[r²SCAN] copper (Cu) (space group Fm-3m), (111) cleavage through a layer of substitutional Bi on Cu sites, bismuth sheet concentration 6.03/nm², equivalent to 1 in every 3 primitive planar cells, neutral supercell, split at an interlayer distance of 2.06 Å (remark: the guests by themselves already part the crystal): energy per unit area to pull the two half-crystals rigidly apart by 2.2 Å = 0.913 J/m², ideal work of separation (rigid, fully separated) = 1.049 J/m²